We ran r2SCAN on LiTl2TiCl6 [R-3] and found that its net magnetic moment μ is 0.10 Bohr magnetons per atom.
We ran HSEsol on a CuPtSb(110) slab [F-43m] (8.6-Å-thick slab) (remark: doubtful: it includes the strain energy of another functional's geometry) and found that its surface formation energy is 1.06 J m-2.
When Ti4NbVSi4 [P4/m] is calculated with optB88-vdW, the DOS within ~0.4 eV of EF is 0.600 states/eV per atom.
When CaYSn2 [P4/mmm] is calculated with PBEsol, the formation energy is -0.72 eV per atom.
We ran HSE06 on an YGa3Al2(10-10) slab [P-3m1] (3.9-Å-thick slab) and found that its theoretical VBM–CBM gap is 0.00 eV.
We ran HSE06 on monoclinic EuI2 and found that its net magnetic moment μ is 2.33 Bohr magnetons per atom.
We ran TM on MgAuBiTe3 [P2_1/m] and found that its DOS within ~0.4 eV of EF is 0.226 states/eV per atom.
When La2PtNiZn4 [Amm2] is calculated with HSE06, the formation energy is -0.60 eV per atom.